We ran r²SCAN+rVV10 on (Zn, Si)-codoped w-GaN with Zn on 16.7% and Si on 16.7% of cation sites ((0001)-oriented film at -2% epitaxial strain, biaxial, one Ga32Zn8Si8N48 special quasirandom structure, uniform switching through the hexagonal layered (h-BN-type) phase) (remark: not checked against measurements) and found that its barrier height for polarization switching is 643.2 meV per formula unit, its energy difference between the reversed and initial states at fixed dopant positions is 2.2 meV per formula unit and its Psp (half the switching charge along c) is 145.7 μC/cm².
We ran RPBE//r²SCAN+rVV10 on the reaction O-H* + ReF6 → O-ReF5* + HF (first ligand exchange) on OH-terminated α-cristobalite SiO2(101), 4.9 single SiOH/nm² (A = 1.63 nm² per surface cell) (remark: not checked against measurements) and found that its E_ads before reaction (negative = bound) is 0.23 eV, its ΔE_rxn from the separated reactants to the separated products is 0.01 eV, its best-site reaction energy including product desorption, from separated reactants to separated products (best of the sites found) is -0.07 eV, its energy of the adsorbed products relative to the separated reactants, before desorption is 0.69 eV and its product desorption energy is -0.68 eV.
When the product-side complex on the gas-phase ligand-exchange pathway from RuF5 + SiCl4 to RuClF4 + SiCl3F (2S + 1 = 4) is calculated with PBE0-D3(BJ)//ωB97X-D3(BJ) (remark: not checked against measurements), the ΔH_298 with respect to the isolated reactants is -147.2 kJ/mol.
We ran LAK on r²SCAN geometries on an O atom (bonded to 3 In and 1 Ga; 3.90 Å from the defect) at an O vacancy with one H 2.4 Å away (charge -1; as H on metal; the missing O was bonded to 1 In and 2 Zn; the metals nearest to the vacant site are Zn at 1.5 Å, Zn at 1.6 Å, In at 2.4 Å, Zn at 2.8 Å and Zn at 2.9 Å) in amorphous In-Ga-Zn oxide (In:Ga:Zn = 5:1:6) (remark: such values missed their lab check; a learned potential made the glass; it may ionize in a larger cell; metals trap two of the electrons, and in HSE06 such forms are almost never as stable as charge +1; the sign means little, as η is near 1) and found that its C_Q(¹⁷O) is -1.93 MHz.